Computed values

According to r²SCAN+rVV10, BaPtAs2 (space group Cmcm) has a bulk modulus of 83 GPa. At the r²SCAN+U level, Cu$_{5}$SnO$_{4}$(BO$_{3}$)$_{2}$ (space group P2$_{1}$/c) shows a bulk modulus of 105 GPa. At the r²SCAN+U level, Hf2MoO6 (space group P-1) shows a bulk modulus of 239 GPa. According to r2SCAN, Ba$_{3}$PtO$_{4}$ (space group I4/mmm) has a bulk modulus of 92 GPa. According to r²SCAN+rVV10, rock salt HgTe has a bulk modulus of 58 GPa. Measurements on HgTe (zincblende, F-43m) find a bulk modulus of 42.3 GPa. At the r²SCAN+rVV10 level, Sb$_{2}$P$_{3}$Te$_{9}$ (space group P2$_{1}$/c) shows a bulk modulus of 18 GPa. At the r2SCAN level, PbPd$_{3}$O$_{6}$ (space group Cmmm) shows a bulk modulus of 179 GPa. According to r2SCAN, Sr$_{7}$HfN$_{6}$ (space group Pbcn) has a bulk modulus of 54 GPa. At the r2SCAN level, BaZnMoF$_{7}$ (space group P2$_{1}$/c) shows a bulk modulus of 59 GPa. According to r2SCAN, YTaRu2 (space group Fm-3m) has a bulk modulus of 190 GPa. At the r2SCAN level, Ta$_{2}$Nb$_{2}$C$_{3}$ (space group C2/m) shows a bulk modulus of 267 GPa. According to r2SCAN, gamma-Ba$_{4}$Ta$_{2}$O$_{9}$ (space group P6$_{3}$/m) has a bulk modulus of 83 GPa.